First-principles data

GaN, defect pair of a substitutional Ge impurity at the Ga site and a N interstitial, q = 0 / r2SCAN meta-GGA (remark: such values missed their lab check, which had only other elements) / ΔE_B(Ga 2p) relative to the perfect crystal (initial state, mean of 2 atoms 2.5 Å from the defect centre): -0.39 eV / Ga 2p initial-state CLS (binding-energy scale, perfect-crystal reference) of one atom at a distance of 2.7 Å from the defect centre: -0.27 eV / Ga 2p initial-state CLS (binding-energy scale, perfect-crystal reference) of one atom at a distance of 3.8 Å from the defect centre: -0.18 eV
beta-Ga2O3 [C2/m], Y on Ga's site, charge 0, on the Ga site with 6 O at 1.94 to 2.07 Å / r2SCAN meta-GGA (remark: such values missed their lab check, which had only other elements) / ΔE_B(Ga 2p) relative to the perfect crystal (initial state, mean of 2 atoms 3.1 Å from the defect centre): -0.04 eV / initial-state Ga 2p core-level binding energy shift relative to the pristine crystal, averaged over 2 atoms at 3.3 Å from the defect center (lower value of 2 inequivalent site types at that distance): -0.02 eV / initial-state Ga 2p core-level binding energy shift relative to the pristine crystal, averaged over 2 atoms at 3.3 Å from the defect center (higher value of 2 inequivalent site types at that distance): 0.06 eV / ΔE_B(Ga 2p) relative to the perfect crystal (initial state, mean of 2 atoms 3.4 Å from the defect centre): -0.01 eV / Ga 2p initial-state CLS (binding-energy scale, perfect-crystal reference) of one atom at a distance of 4.5 Å from the defect centre: 0.13 eV
GaAs, substitutional Ru impurity at the Ga site, q = +1 / r2SCAN meta-GGA (remark: such values missed their lab check, which had only other elements; one k-point can split like atoms by about 0.3 eV) / ΔE_B(Ga 2p) relative to the perfect crystal (initial state, mean of 11 atoms 4.0 Å from the defect centre): 0.21 eV